Simulation summary

* Y$_{3}$Ir$_{2}$Sn$_{3}$ in Cmcm: r2SCAN meta-GGA EFG V$_{zz}$ (Ir) 21.1 ×10²¹ V/m², asymmetry parameter of the electric field gradient at Ir 0.21, magnitude of C$_{Q}$(Ir) 416 MHz, highest-frequency Ir NQR line 209 MHz